- β-Ga2O3 (C2/m) with 4.17% B occupancy of the Ga sublattice (N_B = 1.6×10²¹ cm⁻³), ordered neutral dopants, site CN = 4 (O neighbors), undoped-host lattice (r2SCAN), site sym. m, w/o SOC: LAK on r²SCAN geometries (remark: not checked against measurements; another form is close in energy, and other methods may prefer it) Ω_cell × rms electron–dopant matrix element M_kk′ for k and k′ 0.67 Å⁻¹ apart at 1.21 eV from the band edge 64 eV Å³
- CoCp2 adsorbed on TiN(111), with a full layer of O in the places of the next N, adsorbed without dissociation, 1.08/nm²: rev-vdW-DF2 (remark: not checked against measurements; an idealized termination) adsorption energy, defined as E(adsorbate/surface) − E(surface) − E(free adsorbate) -1.64 eV
- adsorbed Al(N(CH3)2)2Br on the Al–Sc-terminated (111) surface of Al3Sc: rev-vdW-DF2 (remark: this method missed its lab check) energy of adsorption (negative = exothermic) -2.15 eV, reaction energy of formation from solid aluminum and the gases HBr, CH4, NH3 and H2 0.04 eV
- amorphous oxide of In and Zn in the atomic ratio 1:1, O atom (bonded to 2 In and 1 Zn; 3.37 Å from the defect) at an O vacancy holding one H (charge -1; as H on metal; the missing O was bonded to 3 In and 1 Zn; nearest metals In at 1.7 Å, In at 2.3 Å, In at 2.5 Å, In at 2.5 Å and Zn at 3.5 Å): DFT (r2SCAN) (remark: not checked against measurements; a learned potential made the glass; it may ionize in a larger cell; metals trap two of the electrons, and in HSE06 such forms are almost never as stable as charge +1; without the cell's charged background, about 0.2 eV higher per unit of positive charge; with the core hole its sign may differ) ΔE_B(O 1s, initial state) with respect to the pristine-film O average 0.12 eV, initial-state O 1s core-level binding energy shift relative to the same atom in the defect-free structure -0.18 eV